* MoSTe (space group P-6m2): LDA (VWN) calculated VBM–CBM gap 0.00 eV